crystal	system	functional	remark	shortest S–F bond length [Å]	longest S–F bond [Å]	vertical position with respect to the top non-H surface atom prior to adsorption [Å]
am-HfO2 with a surface OH concentration of 6.7 per nm²	S atom (bonded to 4 F) of intact adsorbed SF4, coverage = 0.84/nm2	r²SCAN+rVV10	one small patch, and a learned potential made the glass	1.57	1.85	-1.3